First-principles data

We ran r2SCAN on PrZn11 (I41/amd, tetragonal) and found that its mean Bader basin volume (Pr) is 21.3 Å³ and its mean Bader basin volume (Zn) is 15.0 Å³. We ran r2SCAN on AgAl3(BO3)4 (R32, rhombohedral) and found that its electrons per atom (filled shells, O 2p) is 5.0 and its band centre from the Fermi level (filled shells, O 2p) is -3.19 eV. We ran r²SCAN+rVV10 on Y3BiSe (Pnma, orthorhombic) and found that its electrons per atom (filled shells, Se 4p) is 4.5 and its band centre from the Fermi level (filled shells, Se 4p) is -5.04 eV. We ran r²SCAN+rVV10 on the Mössbauer signal from 155Gd nuclei in GdYBr6 (C2, monoclinic) and found that its isomer shift against a source in SmPd3 (Gd) is 0.52 mm/s, its quadrupole coupling (Gd) is 0.89 mm/s, its field gradient Vzz (Gd) is 2.02 ×10²¹ V/m² and its field gradient's asymmetry (Gd) is 0.28.